We ran r2SCAN meta-GGA on a neutral Ru antisite on the Ir site in RuIrO4 (Cmmm) (24-atom supercell, referenced to the pure elements) (remark: doubtful) and found that its energy of formation is -0.84 eV.
When a neutral C vacancy in ScMnFe2C (P4/mmm) (40-atom supercell, referenced to the pure elements) is calculated with SevenNet-l3i5 (machine-learned potential), the energy of formation is 0.99 eV.
When a neutral native Ta interstitial in VTaCSi (P-3m1) (32-atom supercell, referenced to the pure elements) is calculated with SevenNet-l3i5 (machine-learned potential), the energy of formation is 1.66 eV.
When a neutral S vacancy in ordered GeS0.5Te0.5 (Cc) (32-atom supercell, referenced to the pure elements) is calculated with GGA-PBEsol, the energy of formation is 1.85 eV.
When a neutral Ga vacancy in GaAl3As2P2 (Pm) (32-atom supercell, referenced to the pure elements) is calculated with PET-OMat-S (machine-learned potential), the energy of formation is 4.39 eV.
We ran HSE06 hybrid DFT on a neutral Ta vacancy (next to 2 Au and 12 Ta) in Ta3Au2 (I4/mmm) (25-atom supercell, Ta-rich conditions) (remark: doubtful: it includes the strain energy of another functional's geometry) and found that its energy of formation is 3.46 eV.
We ran mBEEF on a neutral Ga vacancy (site 2 of 3) in ZnGa8Al2 (P4/mmm) (33-atom supercell, referenced to the pure elements) (remark: doubtful: it includes the strain energy of another functional's geometry) and found that its energy of formation is 0.42 eV.
When a neutral Al vacancy in Co2CuAl2 (R-3m) (35-atom supercell, referenced to the pure elements) is calculated with SOGGA11 (remark: doubtful: it includes the strain energy of another functional's geometry), the energy of formation is 0.46 eV.
When a neutral Br vacancy (site 3 of 3) in NbSeBr3 (P2/c) (40-atom supercell, referenced to the pure elements) is calculated with rVV10, the energy of formation is 2.53 eV.
We ran HSE06+D3(BJ) on a neutral Al vacancy in ordered Ga0.75Al0.25Se (P6_3mc) (48-atom supercell, referenced to the pure elements) (remark: doubtful: it includes the strain energy of another functional's geometry) and found that its energy of formation is 3.76 eV.
When a neutral Nb-on-Ti antisite (next to 6 N) in Ti2Nb2CN3 (P4/mmm) (32-atom cell, from the pure elements) is calculated with DFT-LDA (remark: doubtful: it includes the strain energy of another functional's geometry), the energy of formation is 1.29 eV.
We ran GGA-PBEsol on a neutral Sb vacancy (site 1 of 4) in In2Al5Sb7 (Imm2) (28-atom supercell, referenced to the pure elements) and found that its energy of formation is 2.59 eV.
We ran HSE06 hybrid DFT on a neutral Ba vacancy (6-fold site) in Ba4BiI5 (Immm) (30-atom supercell, referenced to the pure elements) and found that its energy of formation is 4.08 eV.
When a neutral O vacancy in Sr2ScRuO6 (R-3) (30-atom cell, from the pure elements) is calculated with MACE-MPA-0 (machine-learned potential) (remark: not the ground state), the energy of formation is 3.48 eV.
When a neutral Zn interstitial in Sr4PdZn3 (Pmm2) (32-atom cell, from the pure elements) is calculated with PET-OMAD-S (machine-learned potential), the energy of formation is 0.70 eV.
When a neutral Cu antisite on the Ni site in CuCoNiS4 (Imma) (28-atom supercell, referenced to the pure elements) is calculated with DFT-LDA (remark: doubtful: it includes the strain energy of another functional's geometry), the energy of formation is 1.12 eV.
When a neutral Sc vacancy in Sc2Au2Zn3 (C2/m) (28-atom supercell, referenced to the pure elements) is calculated with PET-OMat-S (machine-learned potential), the energy of formation is 2.46 eV.
When a neutral Ag vacancy in silver(I) phosphate (R3c) (32-atom supercell, referenced to the pure elements) is calculated with GGA-PBEsol, the energy of formation is 0.35 eV.
When a neutral Te vacancy (next to 3 Hf) in a sheet of Hf2TiTe6 (27-atom supercell, referenced to the pure elements) is calculated with PET-MAD-S 1.6 (machine-learned potential), the energy of formation is 2.33 eV.
When a neutral Si antisite on the Ru site (site 3 of 5) in ordered Ru2Ge1.5Si1.5 (C2) (40-atom supercell, referenced to the pure elements) is calculated with GGA-PBEsol, the energy of formation is 3.29 eV.
We ran r²SCAN+SOC on a neutral Hf-on-Zr antisite in Hf2ZrTiN2 (Amm2) (24-atom cell, from the pure elements) (remark: doubtful: it includes the strain energy of another functional's geometry) and found that its energy of formation is 0.03 eV.
When a neutral Y antisite on the La site in La6YS8 (I4/mmm) (30-atom supercell, referenced to the pure elements) is calculated with r2SCAN meta-GGA, the energy of formation is 0.39 eV.
We ran GGA-PBEsol on a neutral Ga-on-Al antisite in a sheet of GaAlS3 (20-atom cell, from the pure elements) and found that its energy of formation is 1.34 eV.
We ran r2SCAN meta-GGA on a neutral H interstitial in Mg9InSn2 (P4/mmm) (24-atom cell, from the pure elements) and found that its energy of formation is 0.18 eV.
When a neutral Au vacancy in NbAu2 (I4/mmm) (27-atom cell, Nb-rich) is calculated with PBEsol+SOC, the energy of formation is 1.56 eV.
When a neutral Si vacancy in ScFeSi (P4/nmm) (24-atom supercell, referenced to the pure elements) is calculated with HSE06 hybrid DFT (remark: doubtful: it includes the strain energy of another functional's geometry), the energy of formation is 1.09 eV.
When a neutral native C interstitial in YScCTe (P6_3mc) (32-atom supercell, referenced to the pure elements) is calculated with r2SCAN meta-GGA, the energy of formation is 0.46 eV.
We ran optB88-vdW on a neutral Te vacancy (site 1 of 2) in La4IrPdTe2 (P2/m) (32-atom supercell, referenced to the pure elements) (remark: doubtful: it includes the strain energy of another functional's geometry) and found that its energy of formation is 3.54 eV.
We ran HSE06 hybrid DFT on a neutral Sn vacancy (next to 1 C) in Sn3Si3CGe5 (Cm) (36-atom supercell, referenced to the pure elements) (remark: doubtful: it includes the strain energy of another functional's geometry) and found that its energy of formation is 2.88 eV.
We ran r2SCAN meta-GGA on a neutral interstitial N atom in RuPtO4 (P2_1/c) (24-atom supercell, referenced to the pure elements) and found that its energy of formation is 3.57 eV.
We ran OFR2 on a neutral Pb vacancy (site 3 of 3) in Pb6SnS7 (Immm) (28-atom cell, from the pure elements) (remark: doubtful: it includes the strain energy of another functional's geometry) and found that its energy of formation is 1.87 eV.
We ran vdW-DF on a neutral Zn vacancy (9-fold site) in Y3Pt2Zn9 (C2/m) (28-atom supercell, referenced to the pure elements) (remark: doubtful: it includes the strain energy of another functional's geometry) and found that its energy of formation is 0.76 eV.